According to r²SCAN, the crystalline W3ZrN4–a-Al2O3 interface (remark: a learned potential made the glass; this method failed its lab check) has an effective work function of 4.730 eV.

At the r²SCAN level, the crystalline Hf3Al–a-HfSiO4 interface, with 2 interfacial O atoms per nm² (remark: a learned potential made the glass; this method failed its lab check) shows an effective work function of 4.052 eV.

At the r²SCAN level, largely disordered BaRu on amorphous ZrO2 with 2 O/nm² between them (remark: a learned potential made the glass; this method failed its lab check) shows an effective work function of 3.488 eV.

At the r²SCAN level, the crystalline CdTi–a-Al2O3 interface, with 2 interfacial O atoms per nm² (remark: a learned potential made the glass; this method failed its lab check) shows an effective work function of 3.879 eV.

At the r²SCAN level, the crystalline HfC–a-ZrO2 interface (remark: a learned potential made the glass; this method failed its lab check) shows an effective work function of 4.291 eV.

At the r²SCAN level, the Lu3Al–a-SiO2 interface (remark: a learned potential made the glass) shows an effective work function of 3.515 eV, a Φ_m of the separated electrode of 3.021 eV and a work of separation W_sep without relaxation of 3.843 J m-2.

At the r²SCAN level, the Ir3Au–a-HfO2 interface (remark: a learned potential made the glass; this method failed a lab check: effective work function on HfO₂) shows an effective work function of 4.687 eV.

At the r²SCAN level, the crystalline Ta–a-ZrO2 interface, with 4.5 interfacial O atoms per nm² (remark: a learned potential made the glass; this method failed its lab check) shows an effective work function of 3.610 eV.

At the r²SCAN level, the crystalline Ag3Mo–a-HfO2 interface (remark: a learned potential made the glass; this method failed its lab check) shows an effective work function of 4.190 eV.

According to r²SCAN, the largely disordered Al3Ru–a-Al2O3 interface, with 4.5 interfacial O atoms per nm² (remark: a learned potential made the glass; this method failed its lab check) has an effective work function of 3.742 eV.

At the r²SCAN level, Ti3Sn on amorphous SiO2 (remark: a learned potential made the glass) shows an effective work function of 4.098 eV, a Φ_m of the separated electrode of 4.007 eV and a work of separation W_sep without relaxation of 0.911 J m-2.

At the r²SCAN level, the Nb3Ni–a-ZrO2 interface (remark: a learned potential made the glass; this method failed a lab check: effective work function on HfO₂) shows an effective work function of 4.038 eV.